DFT results

Sn2Hg3Se2Te3 [Imm2] by MVS → density of states within about 0.2 eV of the Fermi level 0.204 states/eV per atom
CoPt2Ni3 [Pmmm], at 4 GPa by MS2 → density of states within about 0.2 eV of the Fermi level 0.783 states/eV per atom, spin polarisation near the Fermi level -46.46 %, largest spin moment on one atom 1.881 μB
TaGe2 [P6222] by OFR2 → density of states within about 0.2 eV of the Fermi level 0.354 states/eV per atom
BaIr2BAs [I4mm], +1.8% shear strain between [110] and [001] by sX-LDA → density of states within about 0.2 eV of the Fermi level 0.252 states/eV per atom
PbHg2Te3 [P-3m1], at 1 GPa by GGA-PBEsol → density of states within about 0.2 eV of the Fermi level 0.348 states/eV per atom
Ti3C2N [Immm], at 9 GPa by LDA → density of states within about 0.2 eV of the Fermi level 0.262 states/eV per atom
Ir4HgIn3 [P4/mmm] by SCAN+rVV10 → density of states within about 0.2 eV of the Fermi level 0.229 states/eV per atom
Hf3In5 [Pmmm] by WC → density of states within about 0.2 eV of the Fermi level 0.494 states/eV per atom
LaIrGa2 [Cmcm] by optB88-vdW → density of states within about 0.2 eV of the Fermi level 0.649 states/eV per atom
W2B [I4/mcm], -2.25% uniaxial strain along [001] by TPSS → density of states within about 0.2 eV of the Fermi level 0.593 states/eV per atom
Fe5CoRh2 [I4/mmm], -2.25% biaxial strain in the (001) plane, other dimensions held by r²SCAN → density of states within about 0.2 eV of the Fermi level 0.303 states/eV per atom, spin polarisation near the Fermi level -21.51 %, largest spin moment on one atom 3.158 μB, energy relative to the unstrained cell 19.07 meV/atom, mean in-plane stress, positive in tension -11.44 GPa
Ti5MoCo4 [P4/mmm] by SOGGA → density of states within about 0.2 eV of the Fermi level 1.014 states/eV per atom
V2TiZr2N5 [R3m] by GGA-PBEsol → density of states within about 0.2 eV of the Fermi level 0.504 states/eV per atom
infinite-layer LaNiO2, at 10 GPa by HSE → density of states within about 0.2 eV of the Fermi level 0.073 states/eV per atom, spin polarisation near the Fermi level 75.15 %, largest spin moment on one atom 0.994 μB
CaAuAs [P-62m] by LDA (VWN) (remark: doubtful) → density of states within about 0.2 eV of the Fermi level 0.127 states/eV per atom
NbAg4 [I4/m] by GGA-PBEsol → density of states within about 0.2 eV of the Fermi level 0.977 states/eV per atom, shear modulus (Hill average) 37.62 GPa, Young's modulus (Hill average) 103.7 GPa, elastic constant C11 179.5 GPa, elastic constant C12 118.6 GPa, elastic constant C13 127.8 GPa
KHgCl3 [Pm-3m] by PBEsol+SOC → density of states within about 0.2 eV of the Fermi level 0.141 states/eV per atom
ordered SrZnIn0.5Ga2.5 [C2] by LDA → density of states within about 0.2 eV of the Fermi level 0.348 states/eV per atom
InBi [P4/nmm], +2.4% biaxial strain in the (110) plane by r2SCAN+D3(BJ) (remark: doubtful: the k-mesh, or the interpolation on it, may be too coarse) → density of states within about 0.2 eV of the Fermi level 0.238 states/eV per atom, mean Fermi velocity 5.603 10⁵ m/s
Pt2Si [I4/mmm] by GGA-PBEsol → density of states within about 0.2 eV of the Fermi level 0.249 states/eV per atom, mean Fermi velocity 10.54 10⁵ m/s
PtIn4 [Im-3m] by MS-B86bl (remark: doubtful) → density of states within about 0.2 eV of the Fermi level 0.526 states/eV per atom
Hf2Mn [C2/m], on the lattice of Hf2Mo by r²SCAN → density of states within about 0.2 eV of the Fermi level 0.879 states/eV per atom, spin polarisation near the Fermi level 11.53 %, largest spin moment on one atom 3.745 μB
Y3PbB [Pm-3m] by PBEsol+U+SOC → density of states within about 0.2 eV of the Fermi level 0.348 states/eV per atom
NbTa2W5 [Pm] by HSE → density of states within about 0.2 eV of the Fermi level 0.481 states/eV per atom